1. cubic Cu [No. 225], isolated [110] nanowire with a diameter of 0.63 nm, made, 7 atoms per repeat: r2SCAN density of states at the Fermi level 0.410 states/(eV atom)
2. amorphous In-Ga mixed oxide with a molar In-to-Ga ratio of 1:1, O atom (neighbours Ga at 1.84 Å (which has 4 O), In at 2.08 Å (6 O), In at 2.23 Å (7 O), In at 2.37 Å (6 O)), defect-free, quenched sample 4, 1 eV broadening, energy scale calibrated to ZnO's measured peak: r2SCAN with half a core hole (remark: such values missed their lab check; a learned potential made the glass) O K-edge onset energy (σ = 0.25 Mb) 531.85 eV, O K-edge XAS intensity-weighted average energy (IWAE, 528–548 eV) 538.86 eV, O K-edge XAS peak position (1st of 2 peaks) 534.7 eV, O K-edge NEXAFS peak energy (2nd peak out of 2) 537.5 eV
3. interstitial H in amorphous In-Sn-Zn oxide (In:Sn:Zn = 3:1:2), 145-atom sample no. 1, Fermi level at the conduction band minimum, against ½H2: DD-PBE0 (remark: a learned potential made the glass; not checked against measurements; includes a lasting rearrangement of the glass) formation energy of a hydroxyl with two nearby trapped electrons at the most stable site in charge state -1 -0.34 eV
4. gaseous HCOF, name: formyl fluoride: r2SCAN-D4//ωB97X-D3(BJ) (remark: not checked against measurements; the ion is at best metastable) adiabatic electron affinity -0.42 eV, anion vertical electron detachment energy (VEDE) 0.83 eV